When the gas-phase ion-pair formation e⁻ + Ta(OMe)3 → Ta(OMe)2⁺ + OCH3⁻ + e⁻ is calculated with CCSD(T)//ωB97X-D3(BJ) (remark: not checked against measurements; a ground state's spin is unsure), the 0 K thermochemical limit for the reaction is 9.99 eV. When the surface reaction Si$_3$H$_8$_ad → SiH$_3$SiH$_2$SiH$_2$_ad + H_ad on Si-terminated MoSi$_2$(112) (tetragonal phase) in the presence of 8.1 coadsorbed Cl per nm² (1.24 nm² cell) is calculated with harmonic transition-state theory on r²SCAN+rVV10//rev-vdW-DF2 (remark: the same calculation in rev-vdW-DF2 missed its lab check on clean surfaces' barriers; the surface itself rearranges; the layer has a lower arrangement that the search missed; the layer rearranges into a higher form than its reference, and a lower one may exist; may include a further rebuilding of the surface), the log10 of the forward rate constant in s⁻¹ at 200 °C is -3.9, the log10 of the forward rate constant in s⁻¹ at 300 °C is -1.1 and the log10 of the forward rate constant in s⁻¹ at 400 °C is 0.9. We ran HSE06-D3(BJ) on r²SCAN+rVV10 geometries on a bilayer of GaSe-type Ga2SeTe (Se-Ga-Ga-Te from the bottom) on GaSe-type Ga2SeTe (Te-Ga-Ga-Se from the bottom) sliding from AbbA BccB to AbbA CaaC stacking (sites lettered from the bottom, anions in capitals) (remark: not checked against measurements) and found that its change in the electrostatic potential step (top vacuum minus bottom vacuum) is 11.6 mV and its 2D ferroelectric polarization (half the magnitude of the out-of-plane dipole change per area on switching) is 0.051 pC/m. When tantalum trialuminide in No. 139 (D022 structure, under a constant hydrostatic pressure of 8 GPa, in tension along [001], other stresses relaxed, stress and strain counted from the hydrostatic state) is calculated with DFT-PBEsol (remark: past the first instability in r2SCAN), the tensile Cauchy stress σ at a strain of 17.5% is 36.1 GPa, the tensile Cauchy stress σ at a strain of 20% is 38.1 GPa, the tensile Cauchy stress σ at a strain of 22.5% is 39.4 GPa, the tensile Cauchy stress σ at a strain of 25% is 40.1 GPa, the tensile Cauchy stress σ at a strain of 27.5% is 40.3 GPa and the tensile Cauchy stress σ at a strain of 30% is 40.2 GPa. When the polar Pca2₁ phase of ZrO$_2$ with 3.12 cat.% Ca and 3.12 cat.% W (stress-free, one quasi-random Zr30CaWO64 cell) is calculated with r²SCAN+rVV10 (remark: not checked against measurements), the average high-frequency dielectric constant ε$_∞$ is 5.08. When an ordered monolayer of the thiol C6HF5S (R-SH → RS* + ½ H2, R = pentafluorophenyl) on bare Al(111) (4.15 molecules per nm², 2 per cell) is calculated with rev-vdW-DF2 (remark: not checked against measurements), the Φ$_{bare}$ is 4.23 eV. When the reaction Ir(MeCp)(chd)* + O* → Ir(MeCp)* + cyclo[CH(O)CHCH2CH2CHCH]* on Ir(111) precovered with 5.0 O per nm² (1.61 nm² cell, chd: 1,3-cyclohexadiene) is calculated with harmonic transition-state theory on optB88-vdW//rev-vdW-DF2 (remark: the same calculation in rev-vdW-DF2 missed its lab check on clean surfaces' barriers; the path may rise further; only an estimate, as no saddle converged; may be too fast, as any rise to the separated fragments isn't counted), the log10 of the forward rate coefficient in s⁻¹ per surface site at 200 °C, for unit coverages of the reactants is 4.0, the log10 of the forward rate coefficient in s⁻¹ per surface site at 300 °C, for unit coverages of the reactants is 5.6 and the log10 of the forward rate coefficient in s⁻¹ per surface site at 400 °C, for unit coverages of the reactants is 6.7. We ran HSE06 + one-dimensional multiphonon theory on interstitial H ($\mathrm{H_{i}}$) in zinc telluride in No. 216 (net spin 0 μB at charge +1 and 1 μB at charge 0) (remark: one charge is never the lowest (negative U); other routes probably dominate; such values missed their lab check badly, and real capture can be far faster) and found that its direct multiphonon hole capture cross-section at 300 K, charge state 0 is 6.8e-24 cm², its direct multiphonon hole capture cross-section at 450 K, charge state 0 is 3.6e-22 cm², its hole capture coefficient C$_p$ at 300 K by direct multiphonon capture, initial charge state 0 is 9.3e-17 cm³/s and its E$_a$ of the hole-capture cross-section σ$_p$(T) around 300 K (initial charge state q = 0) is 0.26 eV.